Simulation summary

Q: What does HSE06 give for CeCl6F2 (space group P-1)?
A: The computed E$_{g}$^dir is 1.68 eV, the computed E$_{g}$ (with SOC) is 1.55 eV and the computed lowest direct energy gap with spin–orbit effects is 1.58 eV.

Q: What does HSE06 give for C$_{14}$H$_{18}$Cl$_{2}$N$_{2}$O$_{2}$Ti (space group Cc)?
A: The computed E$_{g}$^dir is 4.49 eV and the computed E$_{g}$ (with SOC) is 4.49 eV.

Q: What does HSE06 give for C$_{18}$H$_{48}$GeSi$_{3}$Sn (space group R3)?
A: The computed E$_{g}$^dir is 5.58 eV, the computed E$_{g}$ (with SOC) is 5.44 eV and the computed lowest direct energy gap with spin–orbit effects is 5.52 eV.

Task: estimate the HSE06 result for C30H24Cl2CuN4O2 (space group P-1).
Answer: computed E$_{g}$^dir 2.49 eV

Task: estimate the HSE06 result for Er$_{2}$O$_{13}$Te$_{5}$ (space group P-1) (remark: 4f levels left out).
Answer: computed E$_{g}$^dir 4.28 eV, computed E$_{g}$ (with SOC) 4.13 eV and computed lowest direct energy gap with spin–orbit effects 4.24 eV

Task: estimate the HSE06 result for CuCmO$_{2}$ (space group R-3m).
Answer: computed E$_{g}$^dir 3.92 eV and computed E$_{g}$ (with SOC) 3.47 eV

Task: estimate the HSE06 result for C$_{2}$CsEuO$_{6}$ (space group C2/c).
Answer: computed E$_{g}$^dir 2.58 eV

Task: estimate the HSE06 result for HfO$_{6}$Sr$_{2}$Tc (space group Fm-3m).
Answer: computed E$_{g}$^dir 2.65 eV